Calculated properties

When GaSb-I (under 1.5 GPa) is calculated with PBEsol, the volume is 27.8 A^3/atom.